Simulation summary

monoclinic zirconium dioxide [P2_1/c], Sr_Zr-Si_Zr associate, q = -1, S = 1/2, approximately C1 symmetry by HSE06 (remark: this charge is never the stable one) => net unpaired spin on all oxygen atoms combined 1.02 electrons, net unpaired spin on all silicon atoms combined 0.00 electrons, net unpaired spin on all strontium atoms combined 0.01 electrons, net unpaired spin on all zirconium atoms combined -0.02 electrons
alpha-quartz SiO2 [P3221], Re on Si's site, charge +1, spin 1, about C2 symmetry by DD-PBE0 on HSE06 geometries => net unpaired spin on all oxygen atoms combined 0.57 electrons, net unpaired spin on all rhenium atoms combined 1.40 electrons, net unpaired spin on all silicon atoms combined 0.03 electrons